crystal, symmetry, case, method, result
Pd7Cd, Fm-3m, -, DFT-r2SCAN, lowest optical phonon at the zone centre (negative if imaginary) 91.30 cm⁻¹
HfRuIrAl, F-43m, -, PET-OMat-S (machine-learned potential), lowest optical phonon at the zone centre (negative if imaginary) 165.5 cm⁻¹
RbMgAgTe2, I-4m2, "+1% uniaxial strain along [001], other dimensions held", DFT-PBEsol, lowest optical phonon at the zone centre (negative if imaginary) 46.64 cm⁻¹; mean electronic relative permittivity 6.305; long-wavelength refractive index (mean over directions) 2.511
La2Co2AlSi, P4mm, -, MACE-MPA-0 (machine-learned potential), lowest optical phonon at the zone centre (negative if imaginary) 74.69 cm⁻¹
Mn4GaAl, Cmmm, -3.6% biaxial strain parallel to (001), PET-OMat-S (machine-learned potential), lowest optical phonon at the zone centre (negative if imaginary) 207.4 cm⁻¹
Y3Au2CuAl3, P-62m, -, MACE-MPA-0 (machine-learned potential), lowest optical phonon at the zone centre (negative if imaginary) 71.78 cm⁻¹
Sr2ScAuO6, Fm-3m, in the Ba2ScAuO6 lattice, DFT-PBEsol, lowest optical phonon at the zone centre (negative if imaginary) -139.7 cm⁻¹; mean electronic relative permittivity 6.058; long-wavelength refractive index (mean over directions) 2.461; birefringence (extraordinary less ordinary index) 0.000
La7In, Fm-3m, under uniaxial strain of +3% in the [110] direction, HISS, lowest optical phonon at the zone centre (negative if imaginary) -41.35 cm⁻¹